DFT results

We ran AM05 on a (0001) film of Pd3Cu (about 9 Å thick, with Au for the outermost Cu) and found that its density of states within about 0.2 eV of the Fermi energy is 1.260 states/eV per atom.

We ran Hartree-Fock+SOC on a neutral vacant O site (5-fold site) in SrAuO2 in C2/m, no. 12 (24 atoms/cell) and found that its computed largest spacing between adjacent energy levels near the Fermi level is 9.583 eV and its computed energy separation between the highest filled and lowest empty states is 9.583 eV.